First-principles data

amorphous oxide of In and Zn in the atomic ratio 1:3, Zn atom (bonded to 4 O; 3.57 Å from the defect) at interstitial H (charge -1; as H on metal; nearest metals Zn at 1.7 Å, Zn at 1.8 Å, In at 2.7 Å, Zn at 2.7 Å and Zn at 2.9 Å) | r²SCAN (remark: such values missed their lab check; a learned potential made the glass; usually not the lowest form at this charge) | nuclear quadrupole coupling constant C_Q of ⁶⁷Zn: -25.1 MHz | asymmetry η$_{Q}$ of the quadrupole coupling tensor: 0.89
amorphous In-Ga-Zn oxide (In:Ga:Zn = 1:1:2), Zn atom (bonded to 5 O at 1.93 to 2.27 Å), defect-free, quenched sample 3 | LAK on r2SCAN geometries (remark: such values missed their lab check; a learned potential made the glass) | nuclear quadrupole coupling constant C_Q of ⁶⁷Zn: 15.2 MHz
low-density amorphous InGaZnO$_{4}$ (4.75 g/cm³), Zn atom (bonded to 4 O; 3.39 Å from the defect) at an O vacancy holding one H (charge +1; as H on metal; the missing O was bonded to 3 In; nearest metals In at 1.9 Å, In at 2.1 Å, In at 2.1 Å, Zn at 3.2 Å and Zn at 3.4 Å) | r²SCAN (remark: such values missed their lab check; a learned potential made the glass) | nuclear quadrupole coupling constant C_Q of ⁶⁷Zn: -5.8 MHz | asymmetry η$_{Q}$ of the quadrupole coupling tensor: 0.59
amorphous oxide of Ga and Zn in the atomic ratio 1:2, Zn atom (bonded to 4 O; 3.73 Å from the defect) at an O vacancy holding one H (charge -1; as H on metal; the missing O was bonded to 1 Ga and 3 Zn; nearest metals Zn at 1.5 Å, Zn at 1.6 Å, Zn at 1.8 Å, Zn at 2.0 Å and Zn at 3.3 Å) | r²SCAN (remark: such values missed their lab check; a learned potential made the glass; metals trap two of the electrons, and in HSE06 such forms are almost never as stable as charge +1) | nuclear quadrupole coupling constant C_Q of ⁶⁷Zn: 12.0 MHz | asymmetry η$_{Q}$ of the quadrupole coupling tensor: 0.80
amorphous In-Ga-Zn oxide (In:Ga:Zn = 1:1:4), Zn atom (bonded to 4 O; 3.80 Å from the defect) at an O vacancy holding one H (charge +1; as H on metal; the missing O was bonded to 1 In and 3 Zn; nearest metals Zn at 1.9 Å, Zn at 1.9 Å, Zn at 1.9 Å, In at 2.4 Å and Zn at 3.4 Å) | HSE06 on r2SCAN geometries (remark: such values missed their lab check; a learned potential made the glass) | nuclear quadrupole coupling constant C_Q of ⁶⁷Zn: -13.8 MHz
amorphous oxide with a metal composition of In:Ga:Zn = 2:2:1, Zn atom (neighbours O at 1.98, 1.99 and 2.23 Å; H at 1.65 Å; nearest metal Ga at 3.10 Å; 1.65 Å from the defect) at interstitial H (charge -1; as H on metal; nearest metals Zn at 1.6 Å, In at 2.0 Å, In at 3.3 Å, Ga at 3.4 Å and In at 3.6 Å) | LAK on r2SCAN geometries (remark: such values missed their lab check; a learned potential made the glass; usually not the lowest form at this charge; includes a lasting rearrangement of the glass; the sign means little, as η is near 1) | nuclear quadrupole coupling constant C_Q of ⁶⁷Zn: 16.6 MHz | asymmetry η$_{Q}$ of the quadrupole coupling tensor: 0.99
amorphous In-Ga-Zn oxide (In:Ga:Zn = 1:4:1), Zn atom (bonded to 4 O; 2.62 Å from the defect) at interstitial H (charge -1; as a hydroxyl; nearest metals Ga at 2.4 Å, Zn at 2.6 Å, In at 2.8 Å, In at 2.9 Å and Ga at 3.2 Å) | HSE06 on r2SCAN geometries (remark: such values missed their lab check; a learned potential made the glass; metals trap two of the electrons, and in HSE06 such forms are almost never as stable as charge +1) | nuclear quadrupole coupling constant C_Q of ⁶⁷Zn: 25.5 MHz
amorphous oxide with a metal composition of In:Ga:Zn = 2:1:2, Zn atom (neighbours O at 1.98, 2.02 and 2.08 Å; H at 1.59 Å; nearest metal Ga at 2.78 Å; 1.59 Å from the defect) at an O vacancy holding two H (charge 0; as two H on metals; the missing O was bonded to 2 In, 1 Ga and 1 Zn; nearest metals Zn at 1.9 Å, In at 2.2 Å, Ga at 2.3 Å, In at 2.6 Å and Zn at 3.1 Å) | r²SCAN (remark: such values missed their lab check; a learned potential made the glass; includes a lasting rearrangement of the glass) | nuclear quadrupole coupling constant C_Q of ⁶⁷Zn: 30.5 MHz | asymmetry η$_{Q}$ of the quadrupole coupling tensor: 0.50
amorphous oxide with a metal composition of In:Ga:Zn = 3:1:2, Zn atom (bonded to 4 O at 1.98 to 2.09 Å), pristine, quenched model 1 | r²SCAN (remark: such values missed their lab check; a learned potential made the glass) | nuclear quadrupole coupling constant C_Q of ⁶⁷Zn: 25.2 MHz | asymmetry η$_{Q}$ of the quadrupole coupling tensor: 0.70
amorphous oxide with a metal composition of In:Ga:Zn = 1:3:6, Zn atom (bonded to 4 O; 2.89 Å from the defect) at an O vacancy holding two H (charge 0; as two H on metals; the missing O was bonded to 1 In, 1 Ga and 1 Zn; nearest metals Ga at 2.2 Å, Zn at 2.2 Å, In at 2.3 Å, Zn at 3.3 Å and Zn at 3.5 Å) | HSE06 on r2SCAN geometries (remark: such values missed their lab check; a learned potential made the glass) | nuclear quadrupole coupling constant C_Q of ⁶⁷Zn: -14.7 MHz
amorphous oxide of In and Zn in the atomic ratio 1:5, Zn atom (bonded to 4 O at 1.94 to 2.03 Å), pristine, quenched model 2 | r²SCAN (remark: such values missed their lab check; a learned potential made the glass) | nuclear quadrupole coupling constant C_Q of ⁶⁷Zn: 19.9 MHz | asymmetry η$_{Q}$ of the quadrupole coupling tensor: 0.79
amorphous oxide with a metal composition of In:Ga:Zn = 5:1:6, Zn atom (bonded to 4 O at 1.89 to 2.00 Å), pristine, quenched model 4 | LAK on r2SCAN geometries (remark: such values missed their lab check; a learned potential made the glass) | nuclear quadrupole coupling constant C_Q of ⁶⁷Zn: -13.9 MHz